* Ga2MnMg6 (Cm, monoclinic): r2SCAN elastic tensor component C44 23.9 GPa, elastic tensor component C55 27.0 GPa, elastic tensor component C66 27.0 GPa, elastic tensor component C15 5.6 GPa, elastic tensor component C25 0.6 GPa, elastic tensor component C35 3.6 GPa
* CoNa2Se2 (Ibam, orthorhombic): r2SCAN elastic tensor component C11 41.6 GPa, elastic tensor component C12 29.6 GPa, elastic tensor component C13 22.1 GPa, elastic tensor component C22 53.3 GPa, elastic tensor component C23 18.1 GPa, elastic tensor component C33 48.7 GPa
* La2Ir2CuSi3 (Amm2): r2SCAN elastic tensor component C11 254 GPa, elastic tensor component C12 96.8 GPa, elastic tensor component C13 71.5 GPa, elastic tensor component C22 240 GPa, elastic tensor component C23 80.2 GPa, elastic tensor component C33 199 GPa
* Fe2NbV3P6O24 (P1, triclinic): r2SCAN+U elastic tensor component C11 221 GPa, elastic tensor component C12 97.2 GPa, elastic tensor component C13 103 GPa, elastic tensor component C22 209 GPa, elastic tensor component C23 105 GPa, elastic tensor component C33 216 GPa
* Ba2Ir2Sn2N (C2/m): r2SCAN elastic tensor component C44 26.7 GPa, elastic tensor component C55 25.4 GPa, elastic tensor component C66 27.4 GPa, elastic tensor component C15 -6.9 GPa, elastic tensor component C25 4.9 GPa, elastic tensor component C35 1.7 GPa
* TaTeCl9 (P-1, triclinic): r2SCAN+rVV10 elastic tensor component C24 -0.1 GPa, elastic tensor component C25 -0.3 GPa, elastic tensor component C26 -0.9 GPa, elastic tensor component C34 -0.4 GPa, elastic tensor component C35 -2.5 GPa, elastic tensor component C36 0.7 GPa
* RhGaPdO6 (P42nm, tetragonal): r2SCAN elastic tensor component C11 267 GPa, elastic tensor component C12 218 GPa, elastic tensor component C13 161 GPa, elastic tensor component C33 490 GPa, elastic tensor component C44 109 GPa, elastic tensor component C66 201 GPa
* VAlMg30O32 (P4/mmm, tetragonal): r2SCAN+U elastic tensor component C11 311 GPa, elastic tensor component C12 90.6 GPa, elastic tensor component C13 98.9 GPa, elastic tensor component C33 285 GPa, elastic tensor component C44 144 GPa, elastic tensor component C66 153 GPa
* Ti3VTe6 (R-3): r2SCAN+rVV10 elastic tensor component C11 93.5 GPa, elastic tensor component C12 18.7 GPa, elastic tensor component C13 28.0 GPa, elastic tensor component C33 79.0 GPa, elastic tensor component C44 42.7 GPa, elastic tensor component C14 -1.6 GPa
* In2Ag (Fm-3m, cubic): r2SCAN elastic tensor component C11 72.1 GPa, elastic tensor component C12 46.5 GPa, elastic tensor component C44 21.2 GPa
* FeCuSn4 (I4/mcm): r2SCAN elastic tensor component C11 138 GPa, elastic tensor component C12 33.7 GPa, elastic tensor component C13 41.7 GPa, elastic tensor component C33 131 GPa, elastic tensor component C44 13.6 GPa, elastic tensor component C66 41.0 GPa
* VCoBiO5 (P-1, triclinic): r2SCAN+U elastic tensor component C45 22.4 GPa, elastic tensor component C46 0.9 GPa, elastic tensor component C56 6.1 GPa